Computed values

When MgVN₂ (space group R-3m, #166) is calculated with PBEsol, the formation energy is -1.08 eV per atom. When AlGe₂As (space group Pmn2₁, #31) is calculated with r2SCAN, on the structure from r2SCANh, the electronic permittivity in r2SCAN is 11.96. When HfGeS₄ (space group C2/m, #12) is calculated with Meep, on r2SCAN with the gap of HSE06, the wire-grid extinction ratio at 193 nm is 35.9 dB and the wire-grid transmittance at 193 nm is 23 %. When Pt₄ZnSi₃ (space group Pm, #6) is calculated with r2SCAN, the volume is 15.1 Å³ per atom. We ran r2SCAN on TmTa₅B₁₂ (space group Immm, #71) and found that its density is 11.83 g/cm³ and its states at Fermi level is 0.257 per eV per atom. We ran r2SCAN on In4S3 (space group Pnnm) (temperature: 300) and found that its mean lattice thermal conductivity with one isotope of each element at 300 K by the Boltzmann equation in r2SCAN is 0.70 W/(m K), its share of the heat-carrying phonons' scattering that is by four-phonon collisions at 300 K by the Boltzmann equation in r2SCAN is 19.0 % and its free path beyond which half of the heat is carried at 300 K by the Boltzmann equation in r2SCAN is 8.5 nm. When Sc₈N₇ (space group Fm-3m, #225) is calculated with PBEsol, the density is 4.25 g/cm³, the energy above competing phases is 14 meV/atom and the states at Fermi level is 0.18 per eV per atom. We ran r2SCAN+rVV10 on the (510) surface of InAl4As5 (space group C2221) and found that its ionization energy is 5.56 eV. When ordered ZnGe₀.₅Si₀.₅As₂ (110) (space group P222₁, #17) is calculated with r2SCAN, the surface energy is 0.73 J/m². We ran r2SCAN+rVV10 on CuGaGe₂P₄ (space group Pmm2, #25) and found that its formation energy is -0.20 eV per atom. We ran r2SCAN+U on Mg₂Ni₄SiO₈ (space group I4/mmm, #139) and found that its bulk modulus is 183 GPa. When MgNiP₂O₇ (space group C2, #5) is calculated with r2SCAN+U, the lowest optical vibration at Γ is 96 cm⁻¹.